Calculated properties

epsilon-Hf₃N₂ was studied in r2SCAN+rVV10, where its work of adhesion to sapphire(0001) by r2SCAN+rVV10 equals 1.53 J/m², its energy of the interface with sapphire(0001) by r2SCAN+rVV10 equals 2.67 J/m² and its wetting ratio with sapphire(0001) by r2SCAN+rVV10 equals 0.37.